Calculated properties

## 2H β-GaSe, uniaxial strain ∥ [11-20]: +2%
rev-vdW-DF2 results
E_strain: 2.348 meV/atom
σ (uniaxial, tension positive): 1.552 GPa